Calculated properties

DFT-HSE06 gives a (010) slab of Pd-Au-Al compound Pd3Au2Al in #65 (6.2 Å film) an electron work function of 5.0 eV.
PET-OMAD-S (machine-learned potential) predicts that YAg2Al2 in P4/nmm has a lowest ω_opt(Γ) (< 0 if imaginary) of 66.38 1/cm.
r2SCAN+rVV10 gives the La-Pt-Ni-Pd compound La2Pt2NiPd7 in #12 a ΔH_f of -0.6 eV per atom.
PET-OMat-S (machine-learned potential) gives a (110) slab of Ti-Fe-Rh compound Ti4FeRh in #123 (8.5 Å film) a γ_surf of 1.8 J m-2.
r2SCAN+D3(BJ) predicts that a neutral P vacancy in Sr2CuP2O8 in C2/m (26-atom cell) (remark: not the ground state) has a calculated maximum bandgap in the neighbourhood of the Fermi energy of 1.972 eV and a calculated energy gap between occupied and unoccupied states of 1.343 eV.
DFT-r2SCAN gives a substitutional Ca impurity at the La site (next to 6 La and 6 Sc) in La-Sc compound La2Sc in #155 (1 in 16) a substitution energy of 0.4 eV.
optPBE-vdW gives a neutral vacancy on the La sublattice in LaHfNO2 in #24 (30-atom cell, from the pure elements) (remark: doubtful: it includes the strain energy of another functional's geometry) a formation enthalpy of 9.4 eV.
TM gives the (10-11) surface of Co2PdNi2 in R-3m (6.6 Å film) a net magnetization of 1.1 μB per atom.
DFT-r2SCAN gives TaIr2RuSi2 in I4mm an isotropic shear modulus μ (Hill approximation) of 134.5 GPa, a Young's modulus (Voigt–Reuss–Hill average) of 349.3 GPa, an excess enthalpy over a mechanical mixture of P4/mmm TaRu3Si2 and P4/mmm TaIr3Si2 of -98.68 meV/atom, a Hill-averaged Poisson ratio of 0.299, an aggregate compressional wave velocity V_P of 5.661 km/s and a polycrystalline shear wave velocity of 3.032 km/s.
DFT (LDA) predicts that a (010) slab of La-Co-Ga compound LaCo2Ga5 in #71 (10.2 Å film) has a mean density of states in a window of roughly ±0.2 eV centred on E_F of 0.559 states/eV per atom.
DFT-HSE06 predicts that a (10-10) film of Zr8NO2 (about 12 Å thick (on the ordered crystal's own axes)) has an electron work function of 3.1 eV.
DFT-r2SCAN predicts that a (010) slab of Nb-W-Mo compound Nb2W2Mo in #42 (6.8 Å film) has an electron work function of 4.7 eV.
r2SCAN+SOC predicts that H substituting for N in V3PtN in Pm-3m (1 in 7) has a mean density of states in a window of roughly ±0.4 eV centred on E_F of 0.875 states/eV per atom.
HSE12 gives a (100) slab of Ca-Ni-Cu compound CaNi2Cu4 in #139 (9.3 Å film) an electron work function of 4.0 eV.
DFT-PBEsol predicts that the (110) surface of TiW2Mn in F-43m (6.5 Å film) has an electron work function of 4.8 eV.
optB88-vdW predicts that the Ba-Sr-Ca compound Ba4Sr3Ca2 in #12 (remark: doubtful: it includes the strain energy of another functional's geometry) has a ΔH_f of 0.0 eV per atom.
DFT-r2SCAN gives a neutral vacancy on the Sn sublattice (next to 3 Ge and 1 Sn) in tin germanide (SnGe) in #8 (36-atom cell, Ge-rich) (remark: doubtful: a label or description may not fit the structure that was computed) a formation enthalpy of 2.1 eV.
DFT-r2SCAN gives a substitutional C impurity at the N site (next to 1 Hf, 4 Nb and 1 Ti) in hafnium titanium niobium nitride (HfTi2NbN4) in #99 (1 in 16) (remark: doubtful) a substitution energy of 0.9 eV.
DFT-HSE06 predicts that a (010) slab of magnesium zinc oxide (Mg2ZnO3) in #40 (4.0 Å film) has a calculated band gap E_g of 3.6 eV.
PBE0-1/3 gives In5SnSb3Te in P1 a calculated maximum bandgap in the neighbourhood of the Fermi energy of 1.368 eV and a calculated energy gap between occupied and unoccupied states of 1.368 eV.
DFT-r2SCAN predicts that a neutral Se vacancy (next to 1 Ag, 2 Na and 3 Y) in NaY2AgSe4 in P2/m (32-atom cell) has an avg. 1NN radial relaxation around the defect (+ outward, − inward) of -0.312 Å and a maximum host-atom displacement of 2.211 Å.
DFT (LDA) predicts that tantalum aluminum boride (Ta4AlB10) in #191 has a mean density of states in a window of roughly ±0.4 eV centred on E_F of 0.259 states/eV per atom.
SOGGA11 predicts that the Pu-Pb compound PuPb2 in #141 has a mean density of states in a window of roughly ±0.4 eV centred on E_F of 2.316 states/eV per atom, a spin polarisation of the electronic states near the Fermi level of 77.12 % and a largest local magnetic moment (spin contribution) of 5.274 Bohr magnetons.
HISS gives the (110) surface of Ra2PbTeO6 in Fm-3m (12.3 Å film) an electron affinity of 2.6 eV.
r2SCAN-L predicts that a substitutional Li impurity at the Cu site in Ni-Cu-Zn compound Ni2CuZn5 in #139 (1 in 4) (remark: doubtful: it includes the strain energy of another functional's geometry) has a substitution energy of -0.2 eV.
DFT-HSE06 predicts that the Nb-Mn-Al compound Nb4Mn5Al in #123 has a calculated band gap E_g of 0.0 eV.
r2SCAN50 predicts that a substitutional Se impurity at the N site in yttrium tungsten nitride (YWN3) in #161 (1 in 24) (remark: doubtful) has a calculated maximum bandgap in the neighbourhood of the Fermi energy of 3.586 eV.
DFT-HSE06 predicts that barium magnesium tin germanide (Ba2Mg4Sn3Ge) in #115 has a mean density of states in a window of roughly ±0.4 eV centred on E_F of 0.233 states/eV per atom.
DFT-HSE06 gives HfZrTaNbSn2 in #5 a mean density of states in a window of roughly ±0.4 eV centred on E_F of 0.406 states/eV per atom and an excess enthalpy over a mechanical mixture of I4mm HfZrNb2Sn2 and I4mm HfZrTa2Sn2 of -1.403 meV/atom.
DFT-HSE06 predicts that a neutral Hf vacancy (next to 2 Ga, 2 Hf and 10 Zn) in Hf2Zn3Ga in Pmm2 (36-atom cell) has a mean density of states in a window of roughly ±0.4 eV centred on E_F of 0.355 states/eV per atom.
MACE-MPA-0 (machine-learned potential) predicts that a substitutional Bi impurity at the Sb site in Sn2Sb2Te5 in #164 (1 in 8) (remark: doubtful: it includes the strain energy of another functional's geometry) has a substitution energy of -0.3 eV.
DFT-HSE06 gives a neutral Ca antisite on the Fe site in barium calcium iron oxide (Ba3CaFe2O9) in #164 (30-atom cell) a calculated maximum bandgap in the neighbourhood of the Fermi energy of 0.215 eV, a calculated energy gap between occupied and unoccupied states of 0.000 eV, a total magnetic moment per cell of 2 Bohr magnetons and a largest local magnetic moment (spin contribution) of 2.781 Bohr magnetons.